Computed values

[r2SCAN meta-GGA] GaRh2Hf [I4/mmm, #139], point defect Ni_Rh, 1 out of 16: D(E) averaged from about 0.4 eV below to about 0.4 eV above EF = 0.317 states/eV per atom
[r2SCAN meta-GGA] Zr3HfSe6Te2 [P3m1, #156], point defect Bi_Se (site 2 of 6), 1 out of 18: D(E) averaged from about 0.4 eV below to about 0.4 eV above EF = 0.234 states/eV per atom
[OFR2] AlTi4CN2 [P63/mmc, #194]: D(E) averaged from about 0.4 eV below to about 0.4 eV above EF = 0.412 states/eV per atom
[GGA-PBEsol] Ag3Pd [Pmmn, #59], point defect Pd_Ag^{×} (site 2 of 2), 32 atoms/cell: D(E) averaged from about 0.4 eV below to about 0.4 eV above EF = 0.293 states/eV per atom
[DFT-LDA] Ti5Ge2Si [Fmmm], neutral Ti-on-Ge antisite, 32-atom cell: D(E) averaged from about 0.4 eV below to about 0.4 eV above EF = 1.020 states/eV per atom
[r2SCAN meta-GGA] PtCoWTi [Pmmm, #47]: D(E) averaged from about 0.4 eV below to about 0.4 eV above EF = 0.820 states/eV per atom
[r2SCAN+SOC] Zn2RhLa6 [P-62m, #189], point defect Zn_i^{×}, 27 atoms/cell: D(E) averaged from about 0.4 eV below to about 0.4 eV above EF = 1.085 states/eV per atom
[r2SCAN meta-GGA] In2AuPt11Sc2 [I4/mmm, #139]: D(E) averaged from about 0.4 eV below to about 0.4 eV above EF = 0.528 states/eV per atom
[GGA-PBEsol] C15 ZrCo2 [Fd-3m], Hf substituting for Zr, 1 in 8: D(E) averaged from about 0.4 eV below to about 0.4 eV above EF = 1.248 states/eV per atom
[HSE06 hybrid DFT] Sn6Al2Zn8Sr3Ba [Fmm2, #42] (remark: doubtful): D(E) averaged from about 0.4 eV below to about 0.4 eV above EF = 0.177 states/eV per atom
[r2SCAN meta-GGA] Al6Ni [P-1, #2]: D(E) averaged from about 0.4 eV below to about 0.4 eV above EF = 0.354 states/eV per atom
[GGA-PBEsol] Sc5SbTe5 [P-1, #2]: D(E) averaged from about 0.4 eV below to about 0.4 eV above EF = 0.413 states/eV per atom
[r2SCAN+rVV10] Co3Ir3W2 [Amm2, #38], point defect Ni_Ir (site 1 of 2), 1 out of 12: D(E) averaged from about 0.4 eV below to about 0.4 eV above EF = 0.543 states/eV per atom, spin polarisation near the Fermi level = 8.43 %, total magnetic moment per cell = 12.21 μB, largest local magnetic moment (spin contribution) = 1.482 μB
[r2SCAN+rVV10] CoSr2O2Cl2 [I4/mmm, #139], point defect Cu_Co, 1 out of 5: D(E) averaged from about 0.4 eV below to about 0.4 eV above EF = 0.051 states/eV per atom, spin polarisation near the Fermi level = -26.14 %, total magnetic moment per cell = 10.99 μB, largest local magnetic moment (spin contribution) = 2.486 μB
[HSE06 hybrid DFT] Ir4YMg [F-43m, #216], point defect Ir_Mg^{×}, 24 atoms/cell: D(E) averaged from about 0.4 eV below to about 0.4 eV above EF = 0.597 states/eV per atom
[optB88-vdW] Mg5Ga4Al4 [P-1], neutral Mg vacancy (4-fold site), 26-atom cell: D(E) averaged from about 0.4 eV below to about 0.4 eV above EF = 0.429 states/eV per atom